Calculated properties

DFT (LDA) run on monoclinic Cr3Se4 [C2/m, #12], uniaxial strain ε = +1.6% along [010] finished: magnetic moment = 1.43 μ_B/atom
LDA (VWN) run on MnBr2 [C2/m, #12], +1.5% shear, axes [010] and [001] finished: magnetic moment = 0.00 μ_B/atom
DFT (r2SCAN) run on FePd2PtNi4 [P4mm, #99], uniaxial strain ε = +2.25% along [001] finished: magnetic moment = 0.89 μ_B/atom
PBE0 run on ScBi2FeO6 [R3, #146], (0001)-plane biaxial strain: +1% finished: magnetic moment = 0.50 μ_B/atom
DFT (r2SCAN) run on LiNiI3O9 [P-1, #2] finished: magnetic moment = 0.00 μ_B/atom
DFT (PBEsol) run on Co3Ni4Cu3 [P3m1, #156], (0001)-plane biaxial strain: +2% finished: magnetic moment = 0.70 μ_B/atom
DFT (r2SCAN) run on CoCr2O5 [P21] finished: magnetic moment = 0.00 μ_B/atom
PW91 run on FePd6Au [P4/mmm, #123] finished: magnetic moment = 0.58 μ_B/atom
DFT (PBEsol) run on RePtNiGa [F-43m, #216] (remark: not the ground state) finished: magnetic moment = 0.00 μ_B/atom
DFT (r2SCAN) run on PdCrO2 [C2/m, #12], [010] axis strained by +3%, remaining dimensions unchanged finished: magnetic moment = 0.00 μ_B/atom
DFT (PBE) run on Fe2Co3Ni3 [Pmmm, #47], (001)-plane biaxial strain: +1.5% finished: magnetic moment = 1.48 μ_B/atom
RPBE run on VTe2, sheet finished: magnetic moment = 0.33 μ_B/atom
DFT (PBE) run on MgMnGe2N4 [Cm, #8] (remark: not the ground state) finished: magnetic moment = 0.62 μ_B/atom
rev-vdW-DF2 run on VCl2I2 [Cmmm, #65], at the lattice parameters of TaCl2I2 finished: magnetic moment = 0.20 μ_B/atom
DFT (PBE) run on TiAlCo6 [P4/mmm, #123] finished: magnetic moment = 0.79 μ_B/atom
vdW-DF2 run on SrCaScIrO6 [F-43m, #216] finished: magnetic moment = 0.00 μ_B/atom
vdW-DF run on ZrVS4 [P-6m2, #187], at the lattice parameters of ZrMoS4 (remark: doubtful) finished: magnetic moment = 0.16 μ_B/atom
r2SCAN+rVV10 run on Fe4Co3Ni [P4/mmm, #123] finished: magnetic moment = 2.31 μ_B/atom
DFT (r2SCAN) run on Ba2Cu2CrO5 [Immm, #71] finished: magnetic moment = 0.00 μ_B/atom
DFT (PBEsol) run on Li2MnN2 [P-3m1, #164], uniaxial strain ε = -0.75% along [1-100] finished: magnetic moment = 0.60 μ_B/atom
DFT (r2SCAN) run on Ni3MnGeO7 [P63, #173] finished: magnetic moment = 0.00 μ_B/atom
revPBE run on beta-MnO2 [P42/mnm, #136], uniaxial strain ε = +2% along [001] finished: magnetic moment = 0.00 μ_B/atom
LAK run on SrAgMnAs2 [I-4m2, #119], at the lattice parameters of SrCuMnAs2 finished: magnetic moment = 0.81 μ_B/atom
DFT (PBE) run on ScFeGe [P-62m] finished: magnetic moment = 0.59 μ_B/atom
DFT (PBE) run on Mn2SSe [P3m1], +1.6% biaxial strain in the (10-10) plane, other dimensions held (remark: not the ground state) finished: magnetic moment = 2.50 μ_B/atom
PBE+U run on LuV4Co3O12 [C2/m, #12] finished: magnetic moment = 0.10 μ_B/atom
PBE+U run on BaCoAlF7 [C2/c, #15] finished: magnetic moment = 0.30 μ_B/atom
DFT (r2SCAN) run on BiMnO3 [Pnma, #62] finished: magnetic moment = 0.80 μ_B/atom; vs experiment: BiMnO3 (phase not stated): saturation moment per atom = 0.72 μB (polycrystal, bulk)
DFT (PBEsol) run on FeCo2Ni [P4/mmm, #123] finished: magnetic moment = 1.61 μ_B/atom
DFT (PBEsol) run on Ba2La2MnO6 [I4/mmm, #139], uniaxial strain ε = -1% along [110] finished: magnetic moment = 0.36 μ_B/atom
DFT (LDA) run on L21 MnNi2Si finished: magnetic moment = 0.90 μ_B/atom
DFT (r2SCAN) run on NiPt [P-6m2, #187], [0001] axis strained by +3.6%, remaining dimensions unchanged finished: magnetic moment = 0.58 μ_B/atom; vs experiment: unstrained NiPt (disordered, Fm-3m): saturation moment per atom = 0.25 μB (disordered, vibrating sample magnetometer)